| Compound | Functional | Remark | Adatom jump rate per path on the terrace at 25 °C [s⁻¹] | Adatom jump rate per path on the terrace at 100 °C [s⁻¹] |
|---|---|---|---|---|
| single adatom of Mn at a step of type A (square microfacet) on Au(111) | transition-state theory on RPBE with r2SCAN+rVV10's prefactor | the same calculation in r2SCAN+rVV10 missed its lab check on barriers | 3.2e+10 | 7e+10 |